Computed values

Q: What does LDA on rescaled PBEsol geometries give for the open step edge parallel to [11-2] between (111) terraces of Al [Fm-3m] (unreconstructed, one layer high, from the vicinal (132) surface with terraces 5.7 Å wide) (remark: the same calculation in r2SCAN+rVV10 missed its lab check)?
A: The formation energy per step-edge period is 465 meV and the E_step per unit length is 95.2 meV/Å.

Q: What does RPBE on r²SCAN geometries give for Pt_i in amorphous Ta36Si14N50 (relaxed from the largest voids, mean over sites) (remark: not checked against measurements; a learned potential made the glass; the glass settled further at some sites)?
A: The insertion energy relative to bulk Pt is 0.34 eV.